- CuRhIrSc$_{3}$ in C2/m: LDA (remark: doubtful: it includes the strain energy of another functional's geometry) E$_{mix}$ (ref. Sc$_{3}$Ir$_{2}$Cu and Sc$_{3}$Rh$_{2}$Cu, both Cmmm) -3.959 meV atom⁻¹
- AlNb$_{4}$GeC$_{2}$ in P-6m2, (11-20) face, film thickness 7.9 Å: PBEsol average DOS within approximately ±0.2 eV of the Fermi level 0.636 states/eV per atom
- Nb$_{3}$Ti$_{5}$C$_{4}$ in Cm, V$_\text{C}^{0}$ (site 1 of 3), 24-site supercell: SOGGA average DOS within approximately ±0.4 eV of the Fermi level 0.725 states/eV per atom
- nickel trialuminide in Pmmm, Zn$_\text{Al}$ (next to 10 Al and 2 Ni), 1 of 24 replaced: PBEsol average DOS within approximately ±0.4 eV of the Fermi level 0.374 states/eV per atom
- NiCoCa$_{2}$N$_{2}$ in Pmmm, Os$_\text{Co}$, 1 of 4 replaced: r2SCAN (remark: doubtful: the cells may be in different spin or electronic states, so their differences needn't come from the stated change) average DOS within approximately ±0.4 eV of the Fermi level 0.385 states/eV per atom
- InZn$_{6}$Cu$_{6}$ in C2/m, V$_\text{Zn}^{0}$ (site 3 of 3), 26-atom cell, chemical potentials of the pure elements: LDA (remark: doubtful: it includes the strain energy of another functional's geometry) ΔE$_{f}$ 1.70 eV
- SnGa$_{2}$CdO$_{6}$ in C2/c: r2SCAN volume per atom 13.8 A^3/atom
- KO$_{2}$Cl in Cmcm, Se$_\text{Cl}$, 1 of 8 replaced: r2SCAN substitution energy E$_{sub}$ -1.77 eV
- Ag$_{2}$Pd$_{9}$Mn in P4/mmm, Cu$_\text{Pd}$ (site 1 of 4), 1 of 18 replaced: r2SCAN cell length a 3.933 Å, c lattice constant 11.72 Å, mean distance between the dopant and its 12 nearest neighbours 2.714 Å, atomic volume change ΔΩ/Ω$_{0}$ -0.793 %
- Y2Tl2SSe3 in P3m1: LDA calculated widest gap in the density of states around E$_{F}$ 1.134 eV, calculated HOMO-LUMO energy gap ΔE$_{HL}$ 1.134 eV
- Ca8Y in I4/mmm: SevenNet-0 (machine-learned potential) volume per atom 40.6 A^3/atom
- Sc$_{2}$YGa$_{2}$InN$_{6}$ in Amm2: r2SCAN calculated VBM–CBM gap 0.31 eV
- gallium orthoniobate in Pnc2: r2SCAN E$_{form}$ -2.59 eV per atom
- NaBa3Nb2O9 in P-3m1, F substituting for O (next to 2 Nb), 1 in 18: PBEsol average DOS within approximately ±0.4 eV of the Fermi level 0.453 states/eV per atom
- Ca2Ag in I4/mcm, (100) surface, 14.8 Å film: LDA average DOS within approximately ±0.2 eV of the Fermi level 0.781 states/eV per atom
- AlFeMnNb in F-43m: r²SCAN+SOC average DOS within approximately ±0.2 eV of the Fermi level 0.757 states/eV per atom, highest spin moment of any atom 3.061 μ_B, largest absolute orbital contribution to an atom's magnetic moment 0.041 μ_B
- W$_{6}$Ta$_{5}$Hf in Immm, (001) face, film thickness 6.8 Å: HSE06 calculated VBM–CBM gap 0.00 eV
- GaY$_{3}$O in Cmcm: r2SCAN Debye characteristic temperature from elastic data 366.7 K
- PdMg$_{2}$ in I4/mcm, (100) face, film thickness 12.6 Å: r2SCAN γ$_{surf}$ 1.31 J m⁻²
- AuLaO$_{3}$ in P2$_{1}$/m, (100) face, film thickness 3.8 Å: r²SCAN+rVV10 EA 2.24 eV
- CrMnSe4 in P2/m, sheet, 1 layer: rVV10 E$_{form}$ -0.33 eV per atom
- SnPd$_{4}$Ba$_{2}$Sb$_{3}$ in P-4m2: rev-vdW-DF2 average DOS within approximately ±0.4 eV of the Fermi level 0.523 states/eV per atom
- VZr$_{2}$N$_{2}$ in C2/m, (001) face, film thickness 11.0 Å: r2SCAN net magnetic moment μ 0.29 μ_B/atom
- InAl4BAs6 in P3m1, Sn substituting for As (site 4 of 6), 1 in 24: HSE06 calculated HOMO-LUMO energy gap ΔE$_{HL}$ 0.000 eV
- HgLi$_{2}$HF$_{6}$ in C2/m, V$_\text{Li}^{0}$, 30-site supercell: LDA average DOS within approximately ±0.4 eV of the Fermi level 0.240 states/eV per atom
- PdPtBa$_{2}$, (100) film, approximately 11 Å thick, indexed in the ordered unit cell, with Au on the outermost Pd sites: HSE06 (remark: doubtful: this k-mesh is coarse for a metal) workfunction 2.55 eV
- ordered Hf$_{0.5}$Ti$_{0.5}$NbO$_{4}$ in Cmm2, (010) face, film thickness 10.1 Å: r2SCAN highest spin moment of any atom 0.609 μ_B
- AlTl$_{2}$F$_{5}$ in Cmcm, Cd$_\text{Tl}$, 1 of 8 replaced: r2SCAN calculated widest gap in the density of states around E$_{F}$ 2.235 eV, calculated HOMO-LUMO energy gap ΔE$_{HL}$ 1.142 eV
- MgAl2O4 in Cmcm, Na substituting for Al, 8.33% Na: LDA total magnetization of the cell 1.999 μ_B, highest spin moment of any atom 0.447 μ_B
- ordered Rb$_{0.5}$K$_{0.5}$C in Pnma, (010) face, film thickness 14.3 Å: LDA valence band maximum below the vacuum level 3.84 eV
- AuLaO in P4/nmm, (101) face, film thickness 10.6 Å: HSE12s EA 3.26 eV
- Zn$_{2}$Cd$_{3}$MgSe$_{6}$ in P3m1, Zn$_\text{Cd}^{0}$ (site 1 of 3), 48-atom cell, chemical potentials of the pure elements: PET-OMat-S (machine-learned potential) ΔE$_{f}$ -0.17 eV